First-principles data

Crystal, Case, Theory, Wiberg bond order between cobalt and the coordinated carboxyl oxygen, Co-OH bond order (Wiberg), Smallest Co–O(water) Wiberg bond index (WBI), Highest Wiberg bond index (WBI) between Co and a coordinated water molecule
[Co(C3H2O4)(OH)(H2O)3](aq), "octahedral, singlet, ligand bound by 2 carboxyl O; ligand, in any protonation state: malonate", ωB97M-V/SMD//B3LYP-D4 with no outer waters, 0.44, 0.59, 0.22, 0.27